Calculated properties

## NNb₃Si (Cmcm)
r2SCANh results
energy of formation: -0.97 eV/atom

## F₆GeLi₂ (P321)
TASK results
calculated excess of the least direct gap over the band gap in TASK: 0.00 eV

## BiFeO₃ (R3̄)
r2SCAN+U results
net moment: 0.00 μB/atom
measured: BiFeO3 (perovskite): saturation moment per atom 0.01 μB (in a saturating field, 5 K, weak ferromagnetism of canted antiferromagnet, epitaxial film, SQUID magnetometry)

## AgGaSe₄Zn₂(102) surface (I4̄2m)
RPBE results
remark: relaxed again to a volume 9% larger than its try's
adsorption energy of C by RPBE: 4.57 eV

## CaMo₂O₄ (Fd3̄m), neutral O vacancy, O-rich limit
r2SCAN+U results
defect formation energy: 5.31 eV

## O₅Ti₂Tl₂ (C2/m)
HSE06 hybrid DFT results
calculated band gap: 3.26 eV

## Ag2InGaSeS3 (P1)
r2SCAN meta-GGA results
volume: 23.8 Å³/atom

## AlCo₄Ge₃ (R3)
r2SCAN meta-GGA results
net moment: 0.38 μB/atom

## Hf3C2N (P-3m1)
r2SCAN+rVV10 results
shear modulus: 206 GPa
Young's modulus: 488 GPa

## N₆Ta₃Y (P2₁/m)
r2SCANh results
volume: 11.3 Å³/atom

## wolframite InTaO4 (P2/c)
evGW0 from r2SCAN results
least direct gap by evGW0: 6.16 eV

## Ba₃C₃CoN₃ (P6₃/m)
r2SCAN meta-GGA results
density: 4.43 g/cm³
energy above competing phases: -133 meV/atom
cohesive energy: 5.53 eV/atom

## Ga₂Nd₃Ni₆ (Im3̄m)
r2SCAN meta-GGA results
energy of formation: -0.43 eV/atom

## U(C2O4)2·2H2O (C2/c)
r2SCAN+rVV10 results
energy of formation: -1.53 eV/atom

## ThNiSi (I41md)
r2SCAN meta-GGA results
density: 9.09 g/cm³
energy above competing phases: -36 meV/atom
cohesive energy: 5.92 eV/atom
states at Fermi level: 0.76 per eV per atom

## Ag₂CdSiTe₄ (I4̄2m)
r2SCAN+rVV10 results
elongation of the equilibrium shape: 1
flatness of the equilibrium shape: 1.31
share of the equilibrium shape on its main form of face: 32 %
mean surface energy of the equilibrium shape: 0.41 J/m²
formation energy of a 5 nm particle: -0.078 eV per atom
sphericity of the equilibrium shape: 0.94

## Mg₆S₅Se (C2/m)
the study of doping limits (r2SCAN, against HSE06's band edges) results
n-type doping limit below the conduction-band bottom: 0.045 eV
p-type doping limit above the valence-band top: 0.23 eV

## Sr2BeO3 (Cmce)
r2SCAN meta-GGA results
density: 4.85 g/cm³
energy above competing phases: 15 meV/atom
cohesive energy: 5.62 eV/atom

## Ir₂RuSi₂(101̄2) surface (P3̄m1)
the study of adsorption in HSE06 (starting from r2SCAN's structures) results
adsorption energy of H by HSE06: -0.746 eV

## Ag₃Pt (Pm3̄m)
r2SCAN meta-GGA results
bulk modulus: 137 GPa

## La₃PtSn (Pnma)
r2SCAN+rVV10 results
shear modulus: 23 GPa
Young's modulus: 61 GPa

## RuSb₂Zr₅ (I4/mcm)
r2SCAN meta-GGA results
net moment: 0.00 μB/atom

## AsMg₂P₃Sn₂(301̄) surface (C2)
r2SCAN+rVV10 results
surface energy: 0.89 J/m2

## Ge₄PbSeTe₄(101̄4) surface (R3m)
r2SCAN+rVV10 results
surface energy: 0.46 J/m2

## SnTa₅₃ (Pm3̄m), nonmagnetic calculation
r2SCAN meta-GGA results
energy of formation: -0.01 eV/atom

## Ge₂Ir₂La(103) surface (P4/nmm)
r2SCAN+rVV10 results
work function: 4.16 eV

## Ba₄Nb₂O₁₂W (R3m)
r2SCAN+rVV10 results
bulk modulus: 124 GPa

## Pd₃Sn₂ (Ibam)
r2SCAN meta-GGA results
net moment: 0.00 μB/atom

## GeTi₂Zr(110) surface (P4₂/n)
r2SCAN+rVV10 results
surface energy: 1.92 J/m2

## In₅LaPd (P4/mmm)
DFT (PBEsol) results
density: 8.12 g/cm³
energy above competing phases: -4 meV/atom
states at Fermi level: 0.43 per eV per atom

## AgCd2InS4 (I-42m)
r2SCAN+rVV10 results
shear modulus: 15 GPa
Young's modulus: 41 GPa

## Co₃GaS₂Sn (R3̄m)
HSE06 hybrid DFT results
calculated least direct gap: 0.53 eV